Computed values

At the r2SCAN+rVV10 level, InOBr in Pmmn, No. 59 shows a density of 5.49 g/cm^3, a formation energy ΔEcp relative to the most competing phases of -2 meV atom⁻¹ and an atomisation energy per atom of 3.84 eV/atom. At the r2SCAN meta-GGA level, LaAu2In2 in I4/mmm shows a density of 10.53 g/cm^3, an atomisation energy per atom of 3.82 eV/atom and a density of states at the Fermi energy of 0.492 per eV per atom. At the r2SCAN meta-GGA level, Al2IrLi3 in P-3m1, No. 164 shows a density of 5.12 g/cm^3, a formation energy ΔEcp relative to the most competing phases of 40 meV atom⁻¹, an atomisation energy per atom of 3.65 eV/atom and a density of states at the Fermi energy of 0.43 per eV per atom. According to r2SCAN+rVV10, MoVKO6 in Cm, No. 8 has a density of 3.66 g/cm^3 and an atomisation energy per atom of 5.58 eV/atom. At the r2SCAN+rVV10 level, VHgAsO6 in P3, No. 143 shows a density of 6.83 g/cm^3, a formation energy ΔEcp relative to the most competing phases of 59 meV atom⁻¹ and an atomisation energy per atom of 4.46 eV/atom. When Bi2Se3 (R-3m) is measured, the cohesive energy is 2.62 eV per atom (heats of formation). When Bi2Se3 (tetradymite, R-3m) is measured, the density is 7.51 g/cm³. According to r2SCAN+rVV10, Bi2Se3 in C2/m, No. 12 has a density of 7.15 g/cm^3, a formation energy ΔEcp relative to the most competing phases of 38 meV atom⁻¹ and an atomisation energy per atom of 3.04 eV/atom. At the r2SCAN meta-GGA level, In5Tl2Ho in P4/mmm, No. 123 shows a density of 9.02 g/cm^3 and a density of states at the Fermi energy of 0.45 per eV per atom. According to r2SCAN+rVV10, NaIrS2 in P63/mmc has a density of 6.44 g/cm^3, a formation energy ΔEcp relative to the most competing phases of 26 meV atom⁻¹ and an atomisation energy per atom of 4.55 eV/atom.